Ge$_{5}$Si$_{11}$ (Pm), biaxially strained by -1% in the (001) plane
functional: PBE
atomic volume: 21.1 Å³/atom

Sn3SiO8 (P2/m)
functional: PET-MAD-S 1.6+D3(BJ) (machine-learned potential)
atomic volume: 10.9 Å³/atom

Se$_{3}$ThZn (Cmcm), at the lattice parameters of ThMnSe$_{3}$
functional: HSE06
theoretical smallest direct gap: 1.716 eV

KCrP2O7 (C2), on the lattice of KCrAs2O7
functional: HSE06
largest on-site spin moment: 2.909 Bohr magnetons

SbSe$_{4}$V, two-dimensional structure, uniaxially strained in-plane by +0.8%, normal to a shortest lattice vector
functional: LDA
average DOS within approximately ±0.2 eV of the Fermi level: 0.487 states/eV per atom
largest on-site spin moment: 0.000 Bohr magnetons
total energy per atom referenced to zero strain: 0.719 meV/atom
uniaxial stress as force per unit width (positive for tension): 0.445 N/m

zinc-blende BP (F-43m), -3% uniaxial strain along [110], other dimensions held
functional: PBE
lowest optical-branch frequency at the BZ center (negative for an imaginary mode): 808.5 1/cm

Ag$_{8}$Se$_{6}$Sn (Pmn2$_{1}$), sheared by +5.4% between the [010] and [001] axes
functional: PET-OMAD-S (machine-learned potential)
total energy per atom referenced to zero strain: 2.260 meV/atom
shearing stress: 0.633 GPa

Ag$_{2}$AuSn$_{3}$ (Fmm2)
functional: LAK
remark: doubtful: it includes the strain energy of another functional's geometry
E$_{form}$: 0.30 eV/atom

Cl$_{2}$MgNa$_{4}$Te$_{2}$ (I4/mmm), ε_[110] = -1.5%, uniaxial
functional: HSE06
remark: doubtful: the step to a band edge, which was taken from another method's bands, may not hold here
theoretical band gap: 1.37 eV

Ge2Si (I-4m2), +1% biaxial strain in the (001) plane
functional: GFN1-xTB (tight binding)
remark: without LO-TO splitting
highest phonon wavenumber at q = 0 (without LO–TO splitting): 319 1/cm

SrInAs (P3m1)
functional: SevenNet-0+D3(BJ) (machine-learned potential)
atomic volume: 29.0 Å³/atom

CrN$_{2}$W (P6$_{3}$/mmc)
functional: r2SCAN
remark: doubtful: it includes the strain energy of another functional's geometry
E$_{form}$: -0.45 eV/atom

Sc4InN5 (R-3m), +1.5% biaxial strain in the (0001) plane
functional: PET-OMAD-S (machine-learned potential)
total energy per atom referenced to zero strain: 7.186 meV/atom
mean in-plane stress σ$_{∥}$ (positive = tensile): 6.553 GPa

Mo$_{2}$Si$_{4}$TiZr (Pmm2)
functional: AM05
theoretical band gap: 0.00 eV

AuTlTe2 (I-4m2, No. 119), -1.5% biaxial strain in the (001) plane
functional: r2SCAN
lowest optical-branch frequency at the BZ center (negative for an imaginary mode): 33.82 1/cm

Ba3ZrHf2O9 (P-3m1)
functional: PBE
bulk modulus B: 153 GPa

Al$_{2}$AsSb (P$\bar{4}$m2)
functional: r2SCAN
remark: doubtful: it includes the strain energy of another functional's geometry
E$_{form}$: -0.41 eV/atom

K$_{2}$NbO$_{6}$Ta (C2)
functional: r2SCAN
atomic volume: 15.8 Å³/atom

BiTe3 (R3m)
functional: PBE
average DOS within approximately ±0.2 eV of the Fermi level: 0.688 states/eV per atom
mean Fermi speed: 7.118 10⁵ m/s

Ge$_{3}$Si$_{3}$Ta$_{10}$ (Fmm2)
functional: PBE
atomic volume: 16.4 Å³/atom

tetragonal BaCaSn2O6 (P4/mmm, No. 123)
functional: PBEsol
electron effective mass m*: 0.19 m_e

vanadium diselenide, two-dimensional structure, strained +2% along both in-plane axes
functional: PBEsol
largest on-site spin moment: 0.942 Bohr magnetons
total energy per atom referenced to zero strain: 8.176 meV/atom
average in-plane stress σ$_{2D}$ (+ tensile, − compressive): 2.186 N/m

Fe$_{2}$PSb$_{3}$Zr$_{3}$ (P6$_{3}$/mcm)
functional: PBE
largest on-site spin moment: 2.650 Bohr magnetons

magnesium tin nitride (P3m1)
functional: RPBE
E$_{form}$: -0.19 eV/atom

IrW (Pm$\bar{3}$m)
functional: PBE
E$_{form}$: 0.38 eV/atom

Bi$_{5}$SbSe$_{2}$Te$_{7}$ (P3m1), biaxially strained by +0.5% in the (0001) plane
functional: r2SCAN+D3(BJ)
total energy per atom referenced to zero strain: 0.377 meV/atom
mean in-plane stress σ$_{∥}$ (positive = tensile): 0.363 GPa

S$_{4}$Se$_{3}$TeW$_{4}$ (Pm)
functional: GFN1-xTB (tight binding)
remark: doubtful: it relaxed to a cell whose proportions differ from the given one's by over 8%
atomic volume: 18.0 Å³/atom

Ba$_{2}$O$_{6}$SnTi (P4/mmm), biaxially strained by +4.5% in the (001) plane
functional: PBE
lowest optical-branch frequency at the BZ center (negative for an imaginary mode): -279.2 1/cm

AgAl (Fd$\bar{3}$m)
functional: LDA
average DOS within approximately ±0.2 eV of the Fermi level: 0.443 states/eV per atom
mean Fermi speed: 8.975 10⁵ m/s

SnGeCS (R3m)
functional: PBE
average DOS within approximately ±0.2 eV of the Fermi level: 0.274 states/eV per atom
mean Fermi speed: 7.057 10⁵ m/s

CuF$_{4}$Ga (R$\bar{3}$m)
functional: SevenNet-0 (machine-learned potential)
atomic volume: 11.3 Å³/atom

CaO$_{6}$Ru$_{2}$Sr (Imm2), ε_[100] = -1%, uniaxial
functional: PBEsol
maximum distance from O to its first-shell neighbors: 2.000 Å
mean transverse strain ε$_{trans}$: 0.305 %